Formula & Space group & System & Functional & Remark & Result \\
\hline
GaCd₂NaSe₃S & Cm, no. 8 & - & PBEsol & doubtful & mean high-frequency relative permittivity 6.317; long-wavelength index of refraction (isotropic average) 2.513 \\
NbV₅C₂N₄ & Amm2, no. 38 & lattice parameters set to Ta₅NbC₂N₄ values & r2SCAN & - & electron-phonon resistivity at 300 K 86.0 μΩ·cm \\